{"formula": "wurtzite ZnO with Na on 4.17% of the cation sites and Sc on 4.17% of the cation sites", "case": "stress-free, one quasi-random Zn44Na2Sc2O48 cell", "xc": "r2SCAN+rVV10", "mean Z* of O normal to the c axis [e]": -2.08, "mean transverse (Born) effective charge Z*_T of O for displacement and polarization along c [e]": -2.13}
{"formula": "wurtzite Ga0.75Sc0.25N doped with O (12.5% of anion sites), charge-compensated by cation vacancies (4.17% of cation sites)", "case": "fully relaxed, single Ga34Sc12N42O6 SQS", "xc": "r2SCAN+rVV10", "mean Z* of O normal to the c axis [e]": -2.20, "mean transverse (Born) effective charge Z*_T of O for displacement and polarization along c [e]": -2.89}
{"formula": "ZnO (wurtzite), Li content 16.7% and Y content 16.7% of cation sites", "case": "fully relaxed, single Zn32Li8Y8O48 SQS", "xc": "r2SCAN+rVV10", "mean Z* of O normal to the c axis [e]": -2.10, "mean transverse (Born) effective charge Z*_T of O for displacement and polarization along c [e]": -2.18}
{"formula": "hexagonal wurtzite GaN with a cation-site Zn fraction of 8.33% and an anion-site O fraction of 8.33%", "case": "fully relaxed, single Ga44Zn4N44O4 SQS", "xc": "r2SCAN+rVV10", "mean Z* of O normal to the c axis [e]": -2.56, "mean transverse (Born) effective charge Z*_T of O for displacement and polarization along c [e]": -2.66}